formula & symmetry & theory & remark & volume [Å³/atom] \\
\hline
Rb3KTe2 & P-4m2 & DFT-PBEsol & - & 49 \\
C$_2$LiS$_2$ & C2/m, #12 & optB88-vdW & - & 18 \\
MgMn$_5$SSe$_5$ & Cm, #8 & N12 & not the ground state & 17 \\
CGe$_3$Sn$_4$ & P$\bar{4}$m2, #115 & DFT-PBEsol & - & 25 \\